Calculated properties

Within RPBE ΔSCF on r²SCAN+rVV10 geometries, a surface Ru atom (bonded to 9 Ru, and to Cl of the adsorbate; 1.2 Å below the adsorbate-free surface's top heavy atom; one of 3 alike) beside reacted WOCl4 (split into Cl3OW (on O and Ru) and Cl (on Ru)) on 0.25 ML O(hcp)/Ru(0001)-(2×2) (coverage 0.99 per nm²) (remark: its lab check passed, but had no case like this; other products may be lower) is found to have a Ru 3d5/2 binding energy (referenced to the Fermi level, calibrated to one measured line) of 279.69 eV and a ruthenium 3d5/2 core-electron binding energy shift (ΔCEBE) from the same level in the substrate of -0.31 eV.